Computed values

- 4H-Ag in #194, platinum substitutional (site 1 of 2), 25% Pt: PBEsol density of states within about 0.4 eV of the Fermi level 0.332 states/eV per atom